Calculated properties

CdHgSe₂ (P4̄m2) by DFT-PBE => lowest zone-centre optic mode frequency (negative when imaginary) 21.29 1/cm
Ga₃AlP₂N₂ (P3m1) by DFT-PBEsol => V/N 15.5 Å3/atom
GdCr6Ga6 (Immm) by PBE+U => V/N 14.9 Å3/atom
L10 PtZn (P4/mmm), (001) in-plane biaxial strain of +2%, no out-of-plane cell relaxation by DFT (LDA) (remark: doubtful) => avg. in-plane stress (+ = tension) 8.943 GPa
anatase HfO2 (I41/amd), -0.5% biaxial strain in the (001) plane by DFT (r2SCAN) => CBM effective mass 0.62 m0
ScNbSb₂Cl₂ (P6̄m2), using the ScNbAs₂Cl₂ cell parameters by PBE+D3(BJ) => nearest-neighbor distance averaged over all atoms 2.744 Å, average of the 9 shortest interatomic distances from the Sb site 3.087 Å
Sr₂Mn₂VF₁₂ (P1̄) by PBE+U => max. atomic spin moment ms 4.660 μB
MoCrC2Se2 (P2/m) by SevenNet-0 (machine-learned potential) => isotropic shear modulus μ (Hill approximation) 22.85 GPa, Young's modulus E in the Hill approximation 63.89 GPa